Compound, Space group, Method, Remark, Bulk modulus [GPa]
RbY2InS4, "P-6m2, No. 187", PET-OMAD-S (machine-learned potential), -, 47
Mg3Ir2RhGa3, "P-62m, No. 189", PBEsol, -, 134
TaNb2Pd6Al3, "Cmmm, No. 65", PET-OMAD-S (machine-learned potential), -, 181
Ba2Cu2STe2, "C2/m, No. 12", PBEsol, -, 46
SnGeSeTe, "R3m, No. 160", PBEsol, -, 44
Na2Ba, "P63/mmc, No. 194", PBEsol, -, 9
W2Nb2Si3Ge, Pm, PBEsol, -, 193
MgAuCu2, "I4/mmm, No. 139", MACE-MPA-0 (machine-learned potential), -, 103
Ag2HgSiS2Se2, "C2, No. 5", PBEsol, -, 52
Mg5CdS2Se4, P1, MACE-MPA-0 (machine-learned potential), -, 49
Ta4Al3GaB4, "Cm, No. 8", PBEsol, doubtful: it relaxed to a cell whose proportions differ from the given one's by over 8%, 202
W4Ag, I4/m, PET-OMAD-S (machine-learned potential), -, 255
MgSiS3, R-3, rVV10, -, 78
CdZrNi2, "P4/mmm, No. 123", HSE06, -, 110
Hf4AgZn, P4/mmm, MACE-MPA-0 (machine-learned potential), -, 117
ZrSn2Te6, "P-31m, No. 162", r2SCAN+rVV10, doubtful: it relaxed to a cell whose proportions differ from the given one's by over 8%, 30